| Formula | Space group | System | Theory | Remark | Result |
|---|---|---|---|---|---|
| quartz (silicon(IV) oxide) | P3$_{2}$21 | Si self-interstitial, ground-state configuration in each charge state | HSE06 | a doubtful state; depends on the cell's size; not checked against measurements | ∂(ε(+2/+1) − E$_{VBM}$)/∂P 93 meV/GPa; pressure coefficient of E$_{C}$ − ε(+2/+1) 12 meV/GPa |
| rhombohedral perovskite lanthanum aluminum oxide | - | Cu replacing Al, ground-state configuration in each charge state | DD-r²SCAN | rough, as the host's stress is far from linear; not checked against measurements | ∂(ε(0/-1) − E$_{VBM}$)/∂P 32 meV/GPa; pressure coefficient of E$_{C}$ − ε(0/-1) -41 meV/GPa |
| fluorite calcium difluoride | - | calcium–fluorine divacancy, ground-state configuration in each charge state | HSE06 | an unsure charge correction; not checked against measurements | ∂(ε(-1/-2) − E$_{VBM}$)/∂P 53 meV/GPa; pressure coefficient of E$_{C}$ − ε(-1/-2) 23 meV/GPa |